Simulation summary

| compound | symmetry | system | method | remark | result |
|---|---|---|---|---|---|
| Y6Bi17CrO36 | P1, triclinic | - | r²SCAN | the magnetic order is undecided | maximum on-site magnetic moment 2.39 μ_B; saturation magnetic polarisation Js 0.03 T; lowest energy among non-FM spin configurations, referenced to FM 0.0 meV per magnetic atom |
| PdAu6 | R-3m, rhombohedral | (10-10) slab | GGA-PBEsol | - | vacuum work function 5.24 eV |
| CaYO2(O2) | Cm, monoclinic | - | HSE | - | computed smallest direct band-gap energy Eg,dir 2.22 eV; computed E_gap with SO coupling 2.04 eV |
| K2CdTe2 | Ibam, orthorhombic | - | r2SCAN+rVV10 | - | magnetization M 0.00 Bohr magnetons per atom |
| wurtzite-stannite Cu2CdSiS4 | - | - | the study of doping limits (r2SCAN+rVV10, against HSE06's band edges) | - | depth of the n-type pinning level below the bottom of the conduction band 1.03 eV; p-type doping limit relative to the valence band maximum 0.10 eV |
| fresnoite-type Rb2V3O8 | - | - | r2SCAN+U | - | computed bandgap energy 1.73 eV |
| Pd3PtBi4 | Cm, monoclinic | (11-1) slab | r²SCAN | - | surface energy σ 0.58 J m-2 |
| Pt13B2 | P-1, triclinic | fluorine interstitial | r²SCAN | with the framework broken | binding energy of a single interstitial F atom -0.54 eV |
| Mg3ZnS4 | P-43m | - | G0W0@r2SCAN (with r2SCAN's spin-orbit coupling added) | - | computed lowest direct G₀W₀ quasiparticle gap including SOC 4.93 eV; computed G₀W₀+SOC gap difference Eg(direct) − Eg(fundamental) 0.00 eV |
| CsGaP | Immm, orthorhombic | - | r2SCAN+rVV10 | - | D_calc 4.02 g/cm^3; energy relative to competing phases 43 meV per atom; atomisation energy per atom 2.95 eV/atom |
| Mg2Al2Se3S2 | P-3m1, trigonal | - | G0W0@r2SCAN | - | computed Eg^QP (G₀W₀) 3.08 eV |
| TlIn2GaTe4 | I222, orthorhombic | - | HSE | - | ΔEf -0.42 eV/atom |
| Mg14HgCdO16 | P4/mmm, tetragonal | - | HSE | - | cell volume per atom 10.0 Å^3/atom |
| Be15PbGe16P32 | P-4, tetragonal | - | r2SCAN, harmonic | - | r2SCAN frequency of the lowest optical mode at Γ (negative values denote imaginary frequencies) 28 1/cm; highest zone-centre mode frequency from r²SCAN, neglecting LO–TO splitting 607 1/cm; r2SCAN frequency of the softest cell-doubling mode (imaginary shown as negative) 7 1/cm; max. imag. phonon freq. (r2SCAN, listed as negative, 0 if none) 0 1/cm; highest phonon frequency calculated with r2SCAN 607 1/cm; avg. phonon freq. (DFT, r2SCAN) 322 1/cm |
| In2Ta2NbS6 | P-62m, hexagonal | - | r2SCAN+rVV10 | - | weighted surface energy of the Wulff shape 0.45 J m-2; Wulff area fraction of the main facet family 63 %; flatness of the equilibrium crystal shape 4.765; elongation of the Wulff shape 1; E_f of a 5 nm nanoparticle -0.976 eV/atom |
| CaPdAs | Pnma, orthorhombic | (100) slab | r²SCAN | - | vacuum work function 2.23 eV |